Calculated properties

crystal  space group  case  functional  remark  result
an adlayer of Cp on Ir(211)  -  1.09 nm² cell  r2SCAN+rVV10//rev-vdW-DF2  not checked against measurements; a forced packing, past saturation  mean energy of formation per adsorbate from CH4(g) and H2(g) at 4.6 per nm² 5.39 eV; mean energy of formation per adsorbate from CH4(g) and H2(g) at 5.5 per nm² 6.13 eV
the gas-phase dissociative ionization e⁻ + Ta(OMe)5 → Ta(OMe)4⁺ + OCH3 + 2 e⁻  -  -  r2SCAN-D4//ωB97X-D3(BJ)  not checked against measurements  thermochemical threshold at 0 K 8.79 eV
L12 ScAl3  -  Si_Sc  GGA-PBEsol  not checked against measurements  lowest principal elastic dipole moment (positive sign: defect expands the lattice) -0.5 eV; second-largest principal component of the elastic dipole tensor (positive if the defect expands the lattice) -0.4 eV; maximum eigenvalue of the elastic dipole tensor Pij (positive = expansive) -0.4 eV
clean Mo(110)  -  C atom (in C4H10AlO; bonded to 3 H and C; 2.8 Å above the adsorbate-free surface's top heavy atom) of reacted AlMe2(OiPr) (split into C4H10AlO (on Mo) and CH3 (on Mo)), coverage 0.89 per nm²  RPBE ΔSCF on r2SCAN+rVV10 geometries  not checked against measurements; other products may be lower  core-level C 1s binding-energy shift (relative to C bonded to 3 H and C in gaseous AlMe2(OiPr), after adding the adsorbate-free surface's work function) -1.05 eV
cleavage of the Al(NH2)2–NH2 bond in gas-phase Al(NH2)3  -  -  PBE0-D3(BJ)//ωB97X-D3(BJ)  not checked against measurements  0 K bond dissociation energy 4.38 eV
SiClCH3* ⟶ SiCH3* + Cl* at the Si-terminated (011) facet of RhSi (MnP structure type, lattice constants b < a < c)  -  -  r2SCAN+rVV10//rev-vdW-DF2  not checked against measurements  energy of reaction with all species adsorbed separately -0.02 eV
tetragonal (P42/nmc) phase of HfO2 doped with In on 6.25% of cation sites, with 1.56% of the O sites vacant for charge compensation  -  clamped to the polar phase's (001) plane at -2% biaxial strain, in its own lowest orientation, one quasi-random Hf30In2O63 cell  LDA  not checked against measurements; the tetragonal cell is distorted, and is tetragonal only on average  shortest pseudocubic lattice parameter 4.888 Å; intermediate pseudocubic lattice parameter 5.080 Å; longest pseudocubic lattice parameter 5.088 Å
dried amorphous SiO2, with strained, exposed Si and 1.4 free OH per nm²  -  surface Si atom (bonded to 3 O, and to O of the adsorbate; 1.0 Å below the adsorbate-free surface's top heavy atom) beside reacted benzaldehyde (inserted into a surface Si-O bond), coverage 0.69 per nm²  r2SCAN ΔSCF on r2SCAN+rVV10 geometries  its lab check passed, but had no case like this; one small patch, and a learned potential made the glass; the surface is metastable, as it has a lower form; other products may be lower  Si 2p3/2 binding energy (referenced to the vacuum level of the adsorbate-free surface, calibrated to one measured line) 108.69 eV; ΔBE(Si 2p3/2) vs. the substrate peak -0.12 eV; Si 2p3/2 initial-state shift vs. the substrate line -0.16 eV; final-state term of ΔEB(Si 2p3/2) relative to the substrate peak 0.04 eV
a Si dangling bond (backed by two N and one O) near the interface of Si4O5N2 on Si(001)  -  4.1 Å into the amorphous Si4O5N2 from interface 1, total charge 0, reaction: Si-Cl + H2O → Si-OH + HCl  r2SCAN+rVV10  one path at one site in one model; an end point may not be fully relaxed; not checked against measurements  ETS − [E(neutral passivated site) + E(H2O, gas)] 0.26 eV; energy of the reaction end point, taking the isolated charge-neutral passivated site plus H2O(g) as zero -0.53 eV
amorphous Ta2O5 with 4.7×10¹⁴ OH/cm²  -  reaction [C5H7O2]* + Ru(EtCp)2 → EtCp* + [C5H7O2]Ru(EtCp)* (Ru(EtCp)2 = bis(ethylcyclopentadienyl)ruthenium) at a full inhibitor layer of acetylacetone (enol) (bound by Hacac + OH* → C5H7O2* + H2O; 3.1 per nm²), less one molecule per cell,, 1.27 nm² cell, gas at 10 Pa  transition-state theory on HSE06-D3(BJ)//r2SCAN+rVV10  not checked against measurements; a lower path may exist; from a constrained structure, not a true saddle; one patch of a glass that a learned potential made; the constraint may raise the top; the slab has a lower form; with estimated vibrations  common logarithm of the forward reaction rate coefficient (per second, from the adsorbed state) at 250 °C -32.2
Pca2_1 Hf0.5Zr0.5O2 (111) slab in vacuum (4 cation layers)  -  polar axis c, Hf and Zr in alternate planes, bare  r2SCAN on r2SCAN+rVV10 geometries  not checked against measurements  energy of the uncleaved crystal above the bulk monoclinic phase (space group P21/c) 54.6 meV per cation; vacuum level difference between the polar faces (positive minus negative) -1.51 eV
ZrF4 (β polymorph), (100) surface  -  reaction Zr* + 4 F* + Sn(acac)2(g) → Zr vacancy + ZrF3(acac)(g) + SnF(acac)(g) at a top Zr atom (originally bonded to 6 F), 1.54 nm² cell  RPBE//r2SCAN+rVV10  r2SCAN+rVV10 missed its lab check on which materials etch  overall reaction energy per atom removed 0.19 eV
bixbyite In2O3  Ia-3  interstitial P  r²SCAN  -  net atomic charge of P from Bader analysis, defect charge state +5 3.86 e; net atomic charge of P from Bader analysis, defect charge state +3 2.38 e
amorphous Al2O3 with 7.2 F per nm²  -  reaction Al(CO)* + 3 F* → Al vacancy + AlF3(CO)(g) at a top Al atom (originally bonded to 2 O and 2 F), 1.11 nm² cell  ωB97M-V//r2SCAN+rVV10  not checked against measurements; a state may be metastable; one patch of a glass that a learned potential made; the surface is metastable, as it has a lower form  etch product desorption energy 2.83 eV
CH2CC* → CH2* + C2* on the N-terminated ε-TaN(10-11) surface  -  -  RPBE//rev-vdW-DF2  -  reaction barrier measured from the adsorbed reactant 1.47 eV
InGaZnO4 (amorphous)  -  Ga atom (neighbours O at 1.83, 1.86, 1.88 and 1.89 Å; nearest metal Ga at 3.10 Å; 2.83 Å from the defect) at interstitial H (charge 0; as H on metal; nearest metals Zn at 1.8 Å, Ga at 2.5 Å, Ga at 2.6 Å, Ga at 2.8 Å and Zn at 2.9 Å)  HSE06 on r2SCAN geometries  a learned potential made the glass; the structure isn't a minimum in HSE06; this form is never the stable one in HSE06  s-orbital spin population in the atom's PAW sphere -0.001 electrons; spin-up minus spin-down p occupancy of the atom's PAW sphere -0.002 electrons; nd↑ − nd↓ in the atom's PAW sphere 0.000 electrons